First-principles data

rhombohedral molybdenum diboride, neutral Mo monovacancy (V_Mo), 24-atom cell
functional: DFT (r2SCAN)
average nearest-neighbor outward relaxation at the defect site: -0.035 Å
largest atomic shift in the host crystal: 0.077 Å

ZrHfSe2Te2 [P2/m, monoclinic], neutral Zr monovacancy (V_Zr), 24-atom cell
functional: DFT (PBEsol)
average nearest-neighbor outward relaxation at the defect site: 0.041 Å
largest atomic shift in the host crystal: 0.378 Å

Sn3Si2 [Cm, monoclinic], neutral Sn monovacancy (V_Sn) (site 3 of 6), 30-atom cell
functional: DFT (r2SCAN)
average nearest-neighbor outward relaxation at the defect site: -0.643 Å
largest atomic shift in the host crystal: 2.223 Å

AgAsS2 [R-3, rhombohedral], neutral S-on-As antisite (S_As), 24-atom cell
functional: DFT (PBEsol)
average nearest-neighbor outward relaxation at the defect site: 0.095 Å
largest atomic shift in the host crystal: 0.433 Å

Li2Cu2SeTe [P4mm], neutral Te-on-Se antisite, 24-atom cell
functional: DFT (r2SCAN)
average nearest-neighbor outward relaxation at the defect site: 0.078 Å
largest atomic shift in the host crystal: 0.226 Å

IrRe3 [I4/mmm, tetragonal], neutral Ir monovacancy (V_Ir), 32-atom cell
functional: DFT (r2SCAN)
average nearest-neighbor outward relaxation at the defect site: -0.048 Å
largest atomic shift in the host crystal: 0.071 Å

CuZrSiP [P4/nmm, tetragonal], neutral P monovacancy (V_P), 32-atom cell
functional: DFT (PBEsol)
average nearest-neighbor outward relaxation at the defect site: -0.015 Å
largest atomic shift in the host crystal: 0.081 Å

TlNaO2 [R-3m, rhombohedral], neutral Na monovacancy (V_Na), 28-atom cell
functional: DFT (r2SCAN)
average nearest-neighbor outward relaxation at the defect site: 0.124 Å
largest atomic shift in the host crystal: 0.130 Å

Ti2CN [R-3m, rhombohedral], neutral C-on-N antisite (C_N), under +1.5% of biaxial strain in the (0001) plane ({111} on the underlying cubic axes), 28-atom cell
functional: DFT (LDA)
average nearest-neighbor outward relaxation at the defect site: -0.001 Å
largest atomic shift in the host crystal: 0.008 Å

Ga3InTeSe3 [P3m1, trigonal], neutral Te-on-Ga antisite (Te_Ga) (site 2 of 3), under +2% of biaxial strain in the (0001) plane (on the ordered crystal's own axes), 32-atom cell
functional: PBE+D3(BJ)
average nearest-neighbor outward relaxation at the defect site: 0.275 Å
largest atomic shift in the host crystal: 0.974 Å

WTi2HfSi8 [Pm, monoclinic], neutral Hf-on-Ti antisite (Hf_Ti) (site 2 of 2), 24-atom cell
functional: DFT (LDA)
average nearest-neighbor outward relaxation at the defect site: 0.064 Å
largest atomic shift in the host crystal: 0.170 Å

SiGe [P3m1, trigonal], neutral Si monovacancy (V_Si) (site 3 of 4), 32-atom cell
functional: DFT (PBEsol)
average nearest-neighbor outward relaxation at the defect site: -0.204 Å
largest atomic shift in the host crystal: 0.423 Å

YLaGeO5 [Pc, monoclinic], neutral Ge monovacancy (V_Ge) (site 1 of 2), 32-atom cell
functional: DFT (r2SCAN)
average nearest-neighbor outward relaxation at the defect site: 0.301 Å
largest atomic shift in the host crystal: 0.999 Å

AlGaAsSb [Pm, monoclinic], neutral As monovacancy (V_As) (site 2 of 2), 32-atom cell
functional: DFT (PBEsol)
average nearest-neighbor outward relaxation at the defect site: -0.182 Å
largest atomic shift in the host crystal: 1.270 Å

Al2PAs [R3m, rhombohedral], neutral P monovacancy (V_P) (site 2 of 2), 32-atom cell
functional: DFT (PBE)
average nearest-neighbor outward relaxation at the defect site: -0.125 Å
largest atomic shift in the host crystal: 0.350 Å

Ga2TeSe [P3m1], neutral Ga vacancy (site 3 of 4), 32-atom cell
functional: PBE+D3(BJ)
average nearest-neighbor outward relaxation at the defect site: -0.610 Å
largest atomic shift in the host crystal: 1.736 Å

Ga2InAsSb2 [P3m1, trigonal], neutral Sb monovacancy (V_Sb) (next to 4 Ga), 24-atom cell
functional: DFT (PBEsol)
average nearest-neighbor outward relaxation at the defect site: -0.186 Å
largest atomic shift in the host crystal: 0.832 Å

InSc3N4 [I4/mmm, tetragonal], neutral Sc-on-In antisite (Sc_In), 32-atom cell
functional: DFT (r2SCAN)
average nearest-neighbor outward relaxation at the defect site: -0.051 Å
largest atomic shift in the host crystal: 0.054 Å

CdZnSe2 [P-4m2], neutral Se vacancy, 32-atom cell
functional: DFT (PBEsol)
average nearest-neighbor outward relaxation at the defect site: -0.134 Å
largest atomic shift in the host crystal: 0.733 Å

TiMoN2 [P63/mmc], neutral Ti vacancy, 32-atom cell
functional: DFT (PBEsol)
average nearest-neighbor outward relaxation at the defect site: 0.090 Å
largest atomic shift in the host crystal: 0.153 Å

cubic boron monoarsenide [F-43m, cubic], neutral B monovacancy (V_B), 54-atom cell
functional: DFT (PBE)
average nearest-neighbor outward relaxation at the defect site: -0.028 Å
largest atomic shift in the host crystal: 0.028 Å

BeLaSbO [P4/nmm, tetragonal], neutral Be-on-Sb antisite (Be_Sb), 32-atom cell
functional: DFT (PBE)
average nearest-neighbor outward relaxation at the defect site: -0.319 Å
largest atomic shift in the host crystal: 0.321 Å

MgH2MoO5 [P-1], neutral O vacancy (site 3 of 5), 36-atom cell
functional: DFT (PBEsol)
average nearest-neighbor outward relaxation at the defect site: -0.032 Å
largest atomic shift in the host crystal: 0.318 Å

Ag3Al [Pm-3m, cubic], neutral Al-on-Ag antisite (Al_Ag), 32-atom cell
functional: DFT (PBE)
average nearest-neighbor outward relaxation at the defect site: -0.023 Å
largest atomic shift in the host crystal: 0.058 Å